Within rev-vdW-DF2//r2SCAN+rVV10, the reaction O-H* + InMe3 → O-InMe2* + CH4 (first ligand exchange) on β-Si₃N₄(0001) with respective OH and NH surface densities of 6.0 and 6.0 nm⁻² (1.50 nm² supercell) (remark: not checked against measurements) is found to have an E_ads before reaction (negative = bound) of -0.67 eV, an energy of reaction ΔEr (reactants and products both separated) of -1.49 eV, an energy of reaction ΔEr at the most favourable site studied (reactants and products both separated) of -1.51 eV, a relative energy of the adsorbed product state before desorption (separated reactants = 0) of -1.67 eV and an energy required to desorb the gaseous product of 0.18 eV.